Crystal & Symmetry & Functional & Result \\
\hline
hexagonal titanium copper antimonide (Ti5CuSb3) & P63/mcm & DFT (r2SCAN) & highest mode slope 4.8 cm-1/GPa; highest mode Gruneisen parameter 2.01; least Gruneisen parameter of modes from 50 cm-1 0.9; bulk modulus 128 GPa \\
rhombohedral platinum gallium oxide (Pt3GaO8) & R-3m & r2SCAN+rVV10 & rms displacement along one axis at 0 K (Pt) 0.027 Å; rms displacement along one axis at 0 K (Ga) 0.042 Å; rms displacement along one axis at 0 K (O) 0.051 Å \\
orthorhombic GaInP2S8 & P222 & r2SCAN and r2SCAN+rVV10 & highest polar longitudinal frequency 582 cm-1 \\
trigonal CEr2N2O2 & P-3m1 & hybrid DFT (HSE06) & electronic permittivity 3.66; refractive index 1.91; birefringence 0.291; reflectance below the gap 0.098; electronic polarisability 10.5 Å³ per formula unit \\